Calculated properties

- PtCo, (001)-oriented film, around 9 Å thick, {311} surface in the parent cubic setting, substitutional Pd on the outermost Pt sites: DFT-LDA electron work function 5.00 eV